First-principles data

In6HgTe4(110) surface in P-1, film 4.0 angstroms in thickness by MS-PBEl => ionization potential 4.64 eV
In4Se3S, sheet by r²SCAN+D4 (remark: doubtful) => ionization potential 6.35 eV
SrZnO2(11-20) surface in R-3m, film 3.8 angstroms in thickness by DFT (r2SCAN) => ionization potential 5.38 eV
CoPSe(100) surface in P2_1/c, film 11.1 angstroms in thickness by BEEF-vdW => ionization potential 5.16 eV
VNbO4(100) surface in Cmm2, film 6.6 angstroms in thickness by hybrid DFT (HSE06) => ionization potential 5.31 eV
Sn3O4 in P2_1/c, sheet, 1 layer thick by HSE06+D3 => ionization potential 5.84 eV
Cs2HgClBr3(100) surface in Immm, film 13.6 angstroms in thickness by HISS+SOC => ionization potential 6.14 eV
Rb2ZnAsH(010) surface in P2_1/m, film 8.4 angstroms in thickness by BEEF-vdW => ionization potential 2.72 eV
BaCdS2(001) surface in Pnma, film 20.7 angstroms in thickness by TASK => ionization potential 6.07 eV
Rb5AgAs2(11-20) surface in R-3m, film 8.9 angstroms in thickness by r²SCAN+rVV10+SOC => ionization potential 2.50 eV
Hf2SnS4Se2 in Cm, sheet, 2-layer stack by sX-LDA (remark: doubtful) => ionization potential 6.66 eV
ZrSSe(010) surface in Pnma, film 5.8 angstroms in thickness by hybrid DFT (HSE06) => ionization potential 5.44 eV